cubic NiVSi (F-43m)
functional: MACE-MPA-0 (machine-learned potential)
remark: without LO-TO splitting
highest optical phonon frequency at Γ: 309 1/cm

trigonal Zn2NCl (P3m1)
functional: PBE+D3(BJ)
remark: without LO-TO splitting
highest optical phonon frequency at Γ: 587 1/cm

monoclinic TaP4 (C2/c)
functional: MACE-MPA-0 (machine-learned potential)
remark: without LO-TO splitting
highest optical phonon frequency at Γ: 381 1/cm

hexagonal MoHfN2 (P-6m2)
functional: PBEsol
remark: without LO-TO splitting
highest optical phonon frequency at Γ: 542 1/cm

rhombohedral ordered AlAs0.5Sb0.5 (R3m)
functional: PBE
remark: without LO-TO splitting
highest optical phonon frequency at Γ: 347 1/cm

monoclinic ordered InTe0.25Se0.5S0.25 (Cm)
functional: PET-OMAD-S+D3(BJ) (machine-learned potential)
remark: without LO-TO splitting
highest optical phonon frequency at Γ: 273 1/cm

ZrCuInBi (P4/nmm)
functional: PET-OMat-S (machine-learned potential)
remark: without LO-TO splitting
highest optical phonon frequency at Γ: 173 1/cm

hexagonal ScLa3Ge3 (P-6m2)
functional: r2SCAN
remark: without LO-TO splitting
highest optical phonon frequency at Γ: 249 1/cm

GeSi2C2Sn (P3m1)
functional: PET-MAD-S 1.6 (machine-learned potential)
remark: without LO-TO splitting
highest optical phonon frequency at Γ: 783 1/cm

orthorhombic TiLaSi2 (Pmc21)
functional: PET-MAD-S 1.6 (machine-learned potential)
remark: without LO-TO splitting
highest optical phonon frequency at Γ: 392 1/cm

orthorhombic TaTiSiGe (Pmmn)
functional: MACE-MPA-0 (machine-learned potential)
remark: without LO-TO splitting
highest optical phonon frequency at Γ: 372 1/cm

WGeSi (Cmcm)
functional: LDA
remark: without LO-TO splitting
highest optical phonon frequency at Γ: 389 1/cm